Calculated properties

At the MACE-MPA-0 (machine-learned potential) level, WVO4 (Cmmm) (remark: not the ground state; doubtful: it relaxed to a cell whose proportions differ from the given one's by over 8%; without LO-TO splitting) shows a highest-frequency Γ mode without LO–TO splitting of 787 1/cm.

At the PBEsol level, CrC (P-6m2) (on the lattice of WC) shows an elastic modulus C13 of 7.79 GPa, an elastic modulus C33 of 348.0 GPa, an elastic modulus C44 of 120.9 GPa, a largest atomic spin magnetic moment of 0.000 Bohr magnetons, an intraband plasma frequency ω_p (isotropic average) of 3.194 eV and an intraband plasma energy for polarisation parallel to the basal plane of 2.848 eV.